First-principles data

Task: estimate the r2SCAN + T-matrix and Boltzmann transport result for a Sb-for-Zn substitution in B4 ZnO (q = +2, S = 1/2, n_def = 1 × 10²⁰ cm⁻³, no scattering by free electrons or holes) (remark: this method missed its lab check on dopants that give free carriers; leaves out scattering by the defect's spin or reorientation).
Answer: ⟨τph-def⁻¹⟩ at 1.5 THz (mass difference only) 1.1 ns⁻¹, ⟨τph-def⁻¹⟩ at 2 THz (mass difference only) 5.8 ns⁻¹, ⟨τph-def⁻¹⟩ at 3 THz (mass difference only) 23 ns⁻¹ and ⟨τph-def⁻¹⟩ at 4 THz (mass difference only) 17 ns⁻¹

Q: What does HSE06 (partly with r2SCAN force constants) + T-matrix and Boltzmann transport give for a Cr-for-Al substitution in wurtzite AlN (defect conc. 1E20/cm3, q = -1, 4 unpaired e⁻, excl. free-carrier scattering) (remark: the same calculation in r2SCAN missed its lab check on dopants that give free carriers; leaves out scattering by the defect's spin or reorientation)?
A: The ⟨τph-def⁻¹⟩ at 2 THz (mass difference only) is 0.11 ns⁻¹, the ⟨τph-def⁻¹⟩ at 3 THz (mass difference only) is 0.65 ns⁻¹, the ⟨τph-def⁻¹⟩ at 4 THz (mass difference only) is 2.7 ns⁻¹, the ⟨τph-def⁻¹⟩ at 6 THz (mass difference only) is 37 ns⁻¹, the ⟨τph-def⁻¹⟩ at 8 THz (mass difference only) is 47 ns⁻¹ and the ⟨τph-def⁻¹⟩ at 12 THz (mass difference only) is 37 ns⁻¹.

Task: estimate the PBEsol (partly with r2SCAN force constants) + T-matrix and Boltzmann transport result for K on a lattice site in c-Si (q = 0, 1 unpaired e⁻, off-site K, n_def = 1 × 10²⁰ cm⁻³) (remark: the same calculation in r2SCAN missed its lab check; leaves out scattering by the defect's spin or reorientation; from a small supercell, whose images affect the defect strongly; rough, as an atom is too loosely held to be harmonic; rough, as it relaxed to another structure than r2SCAN's; that move may be an artifact of one k-point; sensitive to a small gap between the defect's levels).
Answer: ⟨τph-def⁻¹⟩ at 1 THz (mass difference only) 0.0051 ns⁻¹, ⟨τph-def⁻¹⟩ at 1.5 THz (mass difference only) 0.029 ns⁻¹, ⟨τph-def⁻¹⟩ at 2 THz (mass difference only) 0.11 ns⁻¹, ⟨τph-def⁻¹⟩ at 3 THz (mass difference only) 1.9 ns⁻¹, ⟨τph-def⁻¹⟩ at 4 THz (mass difference only) 7.9 ns⁻¹ and ⟨τph-def⁻¹⟩ at 6 THz (mass difference only) 6.1 ns⁻¹

Q: What does HSE06 (partly with r2SCAN force constants) + T-matrix and Boltzmann transport give for Cl on As's site in cubic BAs in F-43m (charge +2, no free-carrier scattering, 1e20 defects/cm³) (remark: the same calculation in r2SCAN missed its lab check on dopants that give free carriers; from a small supercell, whose images affect the defect strongly; rough, as an atom is too loosely held to be harmonic)?
A: The ⟨τph-def⁻¹⟩ at 1.5 THz (mass difference only) is 0.057 ns⁻¹, the ⟨τph-def⁻¹⟩ at 2 THz (mass difference only) is 0.18 ns⁻¹, the ⟨τph-def⁻¹⟩ at 3 THz (mass difference only) is 0.96 ns⁻¹, the ⟨τph-def⁻¹⟩ at 4 THz (mass difference only) is 3.7 ns⁻¹, the ⟨τph-def⁻¹⟩ at 6 THz (mass difference only) is 27 ns⁻¹ and the ⟨τph-def⁻¹⟩ at 8 THz (mass difference only) is 47 ns⁻¹.

Task: estimate the r2SCAN + T-matrix and Boltzmann transport result for a Cr-for-Ga substitution in ZnInGaO4 in R3m, no. 160 (ordered configuration, +1 charge state, 2 unpaired spins, carrier scattering excluded, defect density 1e20 cm⁻³) (remark: this method missed its lab check on dopants that give free carriers; leaves out scattering by the defect's spin or reorientation; the real, disordered material conducts heat much less well).
Answer: ⟨τph-def⁻¹⟩ at 1.5 THz (mass difference only) 0.035 ns⁻¹

Task: estimate the PBEsol (partly with r2SCAN force constants) + T-matrix and Boltzmann transport result for a Si-for-Zn substitution in sphalerite ZnTe (charge state 0, off-center Si resembling a vacancy-interstitial pair, defect density 1e20 cm⁻³) (remark: the same calculation in r2SCAN missed its lab check).
Answer: ⟨τph-def⁻¹⟩ at 0.5 THz (mass difference only) 0.0085 ns⁻¹, ⟨τph-def⁻¹⟩ at 1 THz (mass difference only) 0.22 ns⁻¹, ⟨τph-def⁻¹⟩ at 1.5 THz (mass difference only) 3.2 ns⁻¹ and ⟨τph-def⁻¹⟩ at 2 THz (mass difference only) 8.4 ns⁻¹

Task: estimate the r2SCAN + T-matrix and Boltzmann transport result for Te on a lattice site in cubic diamond (C) (q = +1, S = 1/2, n_def = 1 × 10²⁰ cm⁻³, no scattering by free electrons or holes) (remark: this method missed its lab check on dopants that give free carriers; leaves out scattering by the defect's spin or reorientation).
Answer: ⟨τph-def⁻¹⟩ at 4 THz (mass difference only) 7.7 ns⁻¹, ⟨τph-def⁻¹⟩ at 6 THz (mass difference only) 170 ns⁻¹, ⟨τph-def⁻¹⟩ at 8 THz (mass difference only) 810 ns⁻¹, ⟨τph-def⁻¹⟩ at 12 THz (mass difference only) 98 ns⁻¹, ⟨τph-def⁻¹⟩ at 16 THz (mass difference only) 59 ns⁻¹ and ⟨τph-def⁻¹⟩ at 24 THz (mass difference only) 76 ns⁻¹

Task: estimate the HSE06 (partly with r2SCAN force constants) + T-matrix and Boltzmann transport result for a S-for-O substitution in β-Ga2O3 (off-site S on a threefold O site with two octahedral Ga neighbors, q = +2, 1×10²⁰ cm⁻³ defects, no phonon scattering by free carriers) (remark: the same calculation in r2SCAN missed its lab check on dopants that give free carriers).
Answer: ⟨τph-def⁻¹⟩ at 1.5 THz (mass difference only) 0.021 ns⁻¹, ⟨τph-def⁻¹⟩ at 2 THz (mass difference only) 0.076 ns⁻¹, ⟨τph-def⁻¹⟩ at 3 THz (mass difference only) 0.31 ns⁻¹, ⟨τph-def⁻¹⟩ at 4 THz (mass difference only) 2.4 ns⁻¹ and ⟨τph-def⁻¹⟩ at 6 THz (mass difference only) 13 ns⁻¹